[HSE06] Ga5Al3P3As5 (P3m1), silicon replacing gallium (Si_{Ga}) (site 1 of 5), 1 in every 15 substituted (remark: doubtful: it includes the strain energy of another functional's geometry): substitution energy = 1.81 eV
[B3PW91] Fe6Nb6SO23 (P1) (remark: not the ground state): largest spin moment on one atom = 4.193 μB
[MACE-MPA-0 (machine-learned potential)] Zr2Cu2P3 (P-1), O substituting for P (next to 4 Cu and 3 Zr), 1 in 12: substitution energy = -1.63 eV
[HSE03] BaNiRuGe2 (I-4m2), (100) surface, 8.1 Å film: density of states within about 0.2 eV of the Fermi level = 0.390 states/eV per atom
[LDA] HfVS2Se2, neutral vacant vanadium site (Va_{V}) in a sheet, relative to the pure elements, supercell of 36 atoms (remark: doubtful: it includes the strain energy of another functional's geometry): formation energy = 3.88 eV
[HISS] BaMg2AgGa (I4mm): density of states within about 0.4 eV of the Fermi level = 0.472 states/eV per atom
[r2SCAN] SrMg2Ag4 (I4/mmm): volume = 21.3 Å³ per atom
[r2SCAN] KScSeTe (R3m), neutral vacant potassium site (Va_{K}), 28 atoms per supercell: mean outward shift of the defect site's first shell of neighbours = -0.004 Å, largest shift of a host atom = 0.109 Å
[r2SCAN] Cs2FeF6 (P-3m1), (11-20) surface, t_film = 6.1 Å: surface energy = 0.24 J/m²
[r2SCAN+rVV10] Y2Cr2CSi2 (C2/m), Sb substituting for Si, 1 in 8 (remark: doubtful: it includes the strain energy of another functional's geometry): substitution energy = 0.71 eV
[r2SCAN] La2PdZn (P21/m), magnesium replacing zinc (Mg_{Zn}), 1 in every 8 substituted: substitution energy = 0.81 eV
[r2SCAN+rVV10] L10 NiFe, chromium replacing iron (Cr_{Fe}), 1 in every 16 substituted: density of states within about 0.4 eV of the Fermi level = 0.702 states/eV per atom, spin polarisation near the Fermi level = -40.00 %, net spin moment of the cell = 55.88 μB, largest spin moment on one atom = 2.996 μB
[r2SCAN+SOC] scheelite-type SrMoO4, hydrogen replacing oxygen (H_{O}), H doping level: 12.5%: net spin moment of the cell = 0.998 μB, largest orbital moment on one atom, in size = 0.016 μB
[HSEsol] HfPd2Au6, (100) thin film, ~12 Å thick, indexed on the ordered crystal's axes, outermost Au replaced by Cu: work function = 4.55 eV
[optPBE-vdW] Mn5NiS8 (I-4m2), Cu substituting for Mn (4-fold site), 1 in 10 (remark: doubtful: it includes the strain energy of another functional's geometry): substitution energy = 0.14 eV
[r2SCAN] Ba2AgGa4Ge3 (P-4m2), neutral vacant gallium site (Va_{Ga}) (site 1 of 3), 30 atoms per supercell: mean outward shift of the defect site's first shell of neighbours = 0.099 Å, largest shift of a host atom = 0.144 Å
[PBEsol+SOC] Co2CuAl2 (I4/mmm), neutral Co-on-Al antisite, 25-atom cell: density of states within about 0.4 eV of the Fermi level = 0.814 states/eV per atom, net spin moment of the cell = 13.57 μB, largest spin moment on one atom = 1.374 μB, largest orbital moment on one atom, in size = 0.100 μB
[PET-MAD-S 1.6 (machine-learned potential)] BaCa3Sn2Sb4 (C2): shear modulus (Hill average) = 19.14 GPa, Young's modulus (Hill average) = 49.57 GPa, highest zone-centre vibration of the computed cell = 173.2 cm⁻¹, energy of mixing from Ba2SnSb2 and Ca2SnSb2 in the Immm structure = 24.77 meV/atom, Poisson's ratio (Hill average) = 0.295, longitudinal speed of sound in a polycrystal = 3.550 km/s
[r2SCAN+SOC] LaMo23Ir8 (I-4m2) (remark: doubtful: the cell's symmetry or starting geometry may have kept it from a lower structure): density of states within about 0.4 eV of the Fermi level = 1.053 states/eV per atom
[r2SCAN] Pt2CuAl (P4/mmm), indium replacing platinum (In_{Pt}), 1 in every 16 substituted: density of states within about 0.4 eV of the Fermi level = 0.232 states/eV per atom
[HSE06] Ru2CoNi2Al3 (R3m), neutral cobalt-on-ruthenium antisite defect (Co_{Ru}) (8-fold site), 32 atoms per supercell: density of states within about 0.4 eV of the Fermi level = 0.193 states/eV per atom, spin polarisation near the Fermi level = 17.28 %, net spin moment of the cell = 13.03 μB, largest spin moment on one atom = 2.326 μB
[r2SCAN+SOC] VMo4 (C2/m), (010) surface, 6.6 Å film: density of states within about 0.2 eV of the Fermi level = 1.032 states/eV per atom
[HISS+SOC] Na2H6PtO6 (P-3), nanosheet, 1 ML: calculated smallest direct gap = 5.734 eV
[optPBE-vdW] D019 Fe3Ge (P63/mmc), (10-11) surface, 6.0 Å film: magnetic moment = 1.59 μB per atom
[HSE06] Zr2TiVN4 (R3m) (remark: doubtful: it includes the strain energy of another functional's geometry): formation energy = -1.56 eV per atom
[r2SCAN] Hf4InGaN2 (P-6m2), (11-20) surface, 8.0 Å film (remark: doubtful): density of states within about 0.2 eV of the Fermi level = 0.486 states/eV per atom
[HSE06] SnGe5SSe5 (Pm): calculated band gap = 0.44 eV
[r2SCAN] Ti3Fe2Ga (P4/mmm), (110) surface, t_film = 8.2 Å: surface energy = 2.12 J/m²
[PBEsol] KBaSb (P63/mmc), (11-20) surface, t_film = 8.9 Å: ionization energy = 2.75 eV
[r2SCAN] ScBiO4 (P2/c), (001) surface, 5.3 Å film: electron affinity = 6.12 eV
[r2SCAN+SOC] Y3Ir (Pnma), (010) surface, t_film = 13.8 Å: work function = 2.85 eV
[r2SCAN+D3(BJ)-ATM] Na2MgAlF7 (Imma), S substituting for F (next to 1 Al), 1 in 28 (remark: doubtful: it includes the strain energy of another functional's geometry): substitution energy = 5.96 eV